First-principles data

4H-silicon carbide [P63mc], B_Si-F_i complex, 4H polytype, charge -1, spin 1/2, on the quasi-cubic site of Si, about C1 symmetry, nucleus: C with 4 Si at 1.88 to 1.91 Å, 3.31 Å from the atom with the most spin / PBEsol on HSE06 geometries (remark: this charge is never the stable one) / carbon-13 contact hyperfine coupling 25.4 MHz / axial component b of the carbon-13 hyperfine tensor (A∥ = a + 2b) 2.69 MHz / local spin population from Voronoi analysis 0.027 electrons
C [Fd-3m], Zn on C's site, charge 0, spin 1, about C2v symmetry, nucleus: C with 4 C at 1.53 to 1.55 Å, 4.53 Å from the atom with the most spin, mean of 4 alike / DD-PBE0 on HSE06 geometries / carbon-13 contact hyperfine coupling 5.41 MHz / axial component b of the carbon-13 hyperfine tensor (A∥ = a + 2b) 1.17 MHz / local spin population from Voronoi analysis 0.016 electrons